Calculated properties

* In2Se3 [Cc], self-trapped electron: r²SCAN+rVV10 (remark: no self-trapped carrier was found) polaron self-trapping energy 0.00 eV
* hexagonal PuH3(10-11) [No. 194], top layer H, then 2 H: r2SCAN meta-GGA surface relaxation Δz of the outer H atoms (relative to the slab center, outward positive) -0.23 Å